First-principles data

| Formula | Symmetry | Case | Theory | Remark | Result |
|---|---|---|---|---|---|
| crednerite CuMnO2 | - | under uniaxial strain of -0.75% in the [010] direction | SevenNet-l3i5 (machine-learned potential) | - | E(ε) − E(0) 0.327 meV/atom; axial stress under uniaxial loading (tensile positive) -1.152 GPa |
| hexagonal Mg2Ni | - | biaxially strained by +1.2% in the (11-20) plane | EAM (force field) | doubtful: it relaxed to a cell whose proportions differ from the given one's by over 8% | E(ε) − E(0) 1.245 meV/atom; mean biaxial stress (tension positive) 0.839 GPa |
| orthorhombic GaAlNP | #25 | biaxially strained by +1% in the (001) plane, cell otherwise fixed | PBE | - | E(ε) − E(0) 2.371 meV/atom; mean biaxial stress (tension positive) 2.494 GPa |
| zinc-blende ZnSe | F-43m | +0.5% biaxial strain in the (001) plane | PET-OMat-S (machine-learned potential) | - | E(ε) − E(0) 0.267 meV/atom; mean biaxial stress (tension positive) 0.363 GPa |
| titanium mononitride | - | biaxially strained by +3% in the (110) plane, cell otherwise fixed | PET-OMAD-S (machine-learned potential) | - | E(ε) − E(0) 31.93 meV/atom; mean biaxial stress (tension positive) 16.54 GPa |
| monoclinic Cu2WS2Se2 | #3 | under uniaxial strain of +1.5% in the [010] direction | rev-vdW-DF2 | - | E(ε) − E(0) 1.028 meV/atom |
| orthorhombic Ag2PbGeTe4 | #40 | biaxially strained by -2.4% in the (001) plane, cell otherwise fixed | PBEsol | - | E(ε) − E(0) 8.158 meV/atom; mean biaxial stress (tension positive) -1.798 GPa |
| monoclinic HfTa2Mo3C6 | #6 | applied [001]–[010] shear of +3.6% | PET-OMat-S (machine-learned potential) | - | E(ε) − E(0) 6.458 meV/atom; shear stress τ 5.562 GPa |
| PbSnSSe | R3m | +1.6% biaxial strain in the (0001) plane | PET-MAD-S 1.6 (machine-learned potential) | - | E(ε) − E(0) 2.780 meV/atom; mean biaxial stress (tension positive) 1.037 GPa |
| NiSBr | - | sheet, uniaxial ε = +1.5% along the shortest lattice translation | PET-OMat-S (machine-learned potential) | - | E(ε) − E(0) 1.407 meV/atom; uniaxial stress (tension positive) 1.142 N/m |
| tetragonal Ga3P2As | #115 | under uniaxial strain of +1.5% in the [100] direction | PET-OMAD-S (machine-learned potential) | - | E(ε) − E(0) 1.639 meV/atom; axial stress under uniaxial loading (tensile positive) 1.635 GPa |
| tetragonal HfTi3 | #123 | applied [110]–[001] shear of +4.5% | PET-OMAD-S (machine-learned potential) | - | E(ε) − E(0) 5.146 meV/atom; shear stress τ 2.072 GPa |
| trigonal MgZn2O3 | #156 | biaxially strained by +0.75% in the (0001) plane | vdW-DF-cx | - | E(ε) − E(0) 0.874 meV/atom; mean biaxial stress (tension positive) 1.592 GPa |
| monoclinic Mg5ZnO6 | #12 | biaxially strained by -1% in the (001) plane | PET-MAD-S 1.6 (machine-learned potential) | - | E(ε) − E(0) 2.183 meV/atom; mean biaxial stress (tension positive) -3.800 GPa |
| orthorhombic K2AgVSe4 | #70 | biaxially strained by -1% in the (001) plane | SevenNet-0 (machine-learned potential) | - | E(ε) − E(0) 0.559 meV/atom; mean biaxial stress (tension positive) -0.302 GPa |
| MgFeClBr3 | - | sheet, +4% uniaxial strain in its plane, at right angles to a shortest lattice vector, other dimensions held | PET-OMat-S (machine-learned potential) | - | E(ε) − E(0) 6.409 meV/atom; uniaxial stress (tension positive) 1.184 N/m |
| indium(III) arsenide | - | biaxially strained by +2.25% in the (110) plane, cell otherwise fixed | SevenNet-l3i5 (machine-learned potential) | - | E(ε) − E(0) 10.14 meV/atom; mean biaxial stress (tension positive) 2.318 GPa |
| tetragonal Ti2Ag | #139 | biaxially strained by +2% in the (001) plane, cell otherwise fixed | PET-OMat-S (machine-learned potential) | - | E(ε) − E(0) 9.028 meV/atom; mean biaxial stress (tension positive) 3.850 GPa |
| Mg3Au | P63/mmc | -1.6% biaxial strain in the (0001) plane | EAM (force field) | - | E(ε) − E(0) 4.648 meV/atom; mean biaxial stress (tension positive) -2.122 GPa |
| IrCoNi2Si4 | Pm | +2.4% biaxial strain in the (001) plane | GFN1-xTB (tight binding) | doubtful: it relaxed to a cell whose proportions differ from the given one's by over 8% | E(ε) − E(0) 9.406 meV/atom; mean biaxial stress (tension positive) 4.090 GPa |
| orthorhombic TaNbP2 | #44 | uniaxially strained by +4.5% along [010], zero transverse strain | LDA | - | E(ε) − E(0) 32.38 meV/atom; axial stress under uniaxial loading (tensile positive) 14.72 GPa |
| trigonal AuScSe2 | #156 | biaxially strained by +2.4% in the (11-20) plane | PET-OMAD-S (machine-learned potential) | - | E(ε) − E(0) 2.858 meV/atom; mean biaxial stress (tension positive) 0.770 GPa |
| tetragonal Ba3ZrTi2O9 | #123 | biaxially strained by +3% in the (100) plane, cell otherwise fixed | rigid-ion Morse (force field) | - | E(ε) − E(0) 26.96 meV/atom; mean biaxial stress (tension positive) 9.781 GPa |
| tetragonal copper silver selenide | #129 | under uniaxial strain of +1% in the [110] direction | PBEsol | - | E(ε) − E(0) 0.123 meV/atom; axial stress under uniaxial loading (tensile positive) 0.242 GPa |
| rhombohedral HgZnSeTe | #160 | under uniaxial strain of -1% in the [11-20] direction | HSE06 | doubtful: it includes the strain energy of another functional's geometry | E(ε) − E(0) -0.156 meV/atom |
| monoclinic HfZrTi2O8 | #6 | biaxially strained by -1% in the (001) plane | PBE | - | E(ε) − E(0) 2.280 meV/atom; mean biaxial stress (tension positive) -2.915 GPa |
| CuAu-ordered Ga2AsSb | P-4m2 | +4.5% uniaxial strain along [001] | PBE+D3(BJ) | - | E(ε) − E(0) 12.62 meV/atom; axial stress under uniaxial loading (tensile positive) 3.140 GPa |
| ice VIII (water) | - | biaxially strained by +1% in the (001) plane | revPBE+D3 | - | E(ε) − E(0) 0.270 meV/atom; mean biaxial stress (tension positive) 0.742 GPa |
| trigonal SnGeSi2O8 | #143 | biaxially strained by +2.4% in the (0001) plane, cell otherwise fixed | MACE-MPA-0 (machine-learned potential) | - | E(ε) − E(0) 4.443 meV/atom; mean biaxial stress (tension positive) 1.601 GPa |
| YFeCu | Imma | +1% biaxial strain in the (001) plane | CHGNet 0.3.0 (machine-learned potential) | - | E(ε) − E(0) 1.021 meV/atom; mean biaxial stress (tension positive) 1.044 GPa |
| 8H-silicon carbide | - | uniaxially strained by +1% along [1-100], zero transverse strain | PBE | - | E(ε) − E(0) 1.530 meV/atom; axial stress under uniaxial loading (tensile positive) 4.736 GPa |
| Pd5AlI2 | - | sheet, in-plane uniaxial ε = +1.5%, ⊥ shortest lattice translation | PBEsol | - | E(ε) − E(0) 1.031 meV/atom; uniaxial stress (tension positive) 1.139 N/m |